Simulation summary

Within PBEsol on HSE06 geometries, O_C–v_Si in 3C-CSi [F-43m, cubic] (3C polytype, charge -1, spin 1/2, about Cs symmetry, nucleus: C with 4 Si at 1.88 to 1.91 Å, 2.93 Å from the atom with the most spin) (remark: not a gapped ground state in this method) is found to have a carbon-13 contact hyperfine coupling of 7.04 MHz, a dipolar part of the ¹³C hyperfine interaction, (A∥ − A_iso)/2 of 3.47 MHz and a local spin population from Voronoi analysis of 0.032 electrons.